Calculated properties

| Formula | Space group | System | Functional | N(E) within ~0.4 eV of E$_F$ [states/eV per atom] |
|---|---|---|---|---|
| vanadium molybdenum germanide VMo$_5$Ge$_2$ | No. 115 | neutral vanadium on the Mo site (next to 4 Ge, 8 Mo and 2 V), 32-atom host supercell | GGA-PBEsol | 0.509 |